First-principles data

| Compound | System | Functional | Remark | Result |
|---|---|---|---|---|
| isolated system of one neutral beryllium atom and one neutral phosphorus atom | lowest-energy state found, with respect to the isolated atoms | scalar-relativistic r2SCAN | not checked against measurements | E_int at R = 0.07 Å 7856.4 eV; E_int at R = 0.1 Å 4682.0 eV; E_int at R = 0.125 Å 3294.9 eV; E_int at R = 0.15 Å 2436.8 eV; E_int at R = 0.2 Å 1485.1 eV; E_int at R = 0.25 Å 996.7 eV |
| isolated system of one neutral helium atom and one neutral rhenium atom | lowest-energy state found, with respect to the isolated atoms | scalar-relativistic ωB97M-V | not checked against measurements; lacks spin-orbit coupling, which matters here | E_int at R = 3.25 Å 0.031 eV |